SrMgAgZn (R3m, #160) by PBEsol => Debye temperature from elastic constants 219.9 K
Au2CuIn (I4/mmm) by PBEsol => Debye temperature from elastic constants 155.0 K
Fr$_2$Ag$_4$Cu$_2$Te$_3$S (Cm, #8) by PET-MAD-S 1.6 (machine-learned potential) (remark: doubtful: it relaxed to a cell whose proportions differ from the given one's by over 8%) => Debye temperature from elastic constants 88.08 K
LiIn$_2$BiSeS (Imm2, #44) by PBEsol => Debye temperature from elastic constants 170.7 K
Ca$_5$Sc$_3$ (Cmmm, #65) by PBEsol => Debye temperature from elastic constants 191.4 K
L12 Fe$_3$Ni (Pm-3m, #221) by MACE-MPA-0 (machine-learned potential) => Debye temperature from elastic constants 353.1 K
TiV$_2$Ir (Ama2, #40) by PBEsol => Debye temperature from elastic constants 449.0 K
KLiCdO$_2$ (C2/m, #12) by SevenNet-l3i5 (machine-learned potential) => Debye temperature from elastic constants 291.3 K
Sc$_5$Ru (P-1, #2) by r2SCAN => Debye temperature from elastic constants 352.6 K
WS$_2$O (P4/mmm, #123) by vdW-DF-C09 => Debye temperature from elastic constants 419.2 K
K2TaNbO6 (Fm-3m) by PBEsol => Debye temperature from elastic constants 650.4 K
scheelite-type yttrium arsenate by PBEsol => Debye temperature from elastic constants 538.6 K
La$_3$Al$_4$ (Immm, #71) by PET-MAD-S 1.6 (machine-learned potential) (remark: doubtful: it relaxed to a cell whose proportions differ from the given one's by over 8%) => Debye temperature from elastic constants 236.4 K
Ca$_4$BiTe$_2$I (I4/mmm, #139) by PBEsol => Debye temperature from elastic constants 220.0 K
ZnCdW2Se8 (P2) by PET-OMat-S (machine-learned potential) => Debye temperature from elastic constants 192.6 K
Y$_2$Al$_3$S$_6$ (C2, #5) by PET-MAD-S 1.6 (machine-learned potential) => Debye temperature from elastic constants 344.9 K